Simulation summary

compound & space group & system & functional & remark & result \\
\hline
amorphous In-Ga-Zn oxide (In:Ga:Zn = 1:3:2) & - & O atom (bonded to 2 Ga and 1 Zn; 3.81 Å from the defect) at interstitial H (charge +1; as a hydroxyl; nearest metals Zn at 2.4 Å, In at 2.5 Å, In at 2.8 Å, Ga at 2.9 Å and Zn at 2.9 Å) & r2SCAN meta-GGA & not checked against measurements; a learned potential made the glass; without the cell's charged background, about 0.2 eV higher per unit of positive charge; with the core hole its sign may differ & initial-state contribution to the O 1s binding energy shift from the average over O atoms in the defect-free film 0.20 eV; O 1s binding energy shift without final-state effects, relative to the same atom in the absence of the defect 0.06 eV \\
gaseous SiClBr & - & name: bromochlorosilylene & CCSD(T)//ωB97X-D3(BJ) & - & IE_v 9.87 eV; AIE 9.43 eV \\
a-Si4O5N2 & - & one Ar atom, at one cell's lowest site, centred 3.21 Å from the nearest atom of the undisturbed glass, closest contact Ar to O 3.22 Å & r2SCAN on r2SCAN+rVV10 geometries & not checked against measurements; a learned potential made the glass & gas insertion energy E_ins (w.r.t. the free gas, negative for binding) -0.05 eV \\
an O vacancy near the interface of amorphous Al2O3 on amorphous InGaZnO4 & - & 4.2 Å into the amorphous Al2O3 from interface 2, at a site bonded to 3 Al & HSE06 hybrid DFT & one site in one model; one charge is only metastable; not converged with the cell's size; a lower structure may be missing; this method missed its lab check & +2/0 CTL referenced to the VBM of amorphous Al2O3 4.42 eV; E_CBM(a-Al2O3) − ε(+2/0) 1.02 eV \\
intermediate species in the gas-phase formation of MoO(SiH2Cl)Cl2 from MoOCl3 and SiH2 via insertion & - & doublet, with both the old and the new bonds & ωB97X-D3(BJ) & - & molybdenum–chlorine distance for the bond that the reaction cleaves 2.55 Å; Mo–Cl Mayer BO (bond cleaved in the reaction) 0.47; d(Mo–Si) for the bond formed by the reaction 2.46 Å; Mayer bond order of the new Mo–Si bond made by the reaction 0.90; d(Si–Cl) for the bond formed by the reaction 2.15 Å; Mayer bond order of the new Si–Cl bond made by the reaction 0.87 \\
the gas-phase dissociative electron attachment e⁻ + CH2BrI → CHBrI⁻ + H & - & - & ωB97M-V//ωB97X-D3(BJ) & not checked against measurements & reaction threshold energy from thermochemistry at 0 K 2.32 eV \\
CaF2 & Fm-3m & interstitial Ta & DD-RSH-CAM & a lower state may be missing; this method missed its lab check on levels & emission bandwidth at 300 K for hole capture by a center of charge +3 0.91 eV \\
bare Rh(111) & - & F atom (bonded to Mo; F-Mo 1.87 Å) of intact adsorbed MoF6, coverage 1.01 per nm² & r2SCAN ΔSCF on r2SCAN+rVV10 geometries & not checked against measurements & ΔBE_initial(F 1s) vs. F bonded to Mo in MoF6(g), with Φ of the adsorbate-free surface added -2.43 eV \\